Simulation summary

formula & space group & theory & D(E) averaged from about 0.2 eV below to about 0.2 eV above E$_{F}$ [states/eV per atom] & G$_{VRH}$ [GPa] & Hill-averaged Young's modulus [GPa] & elastic stiffness c11 [GPa] & elastic stiffness c12 [GPa] & elastic stiffness c13 [GPa] \\
\hline
W4C3 & R-3m & r2SCAN & 0.456 & 140.6 & 369.9 & 505.4 & 164.7 & 292.6 \\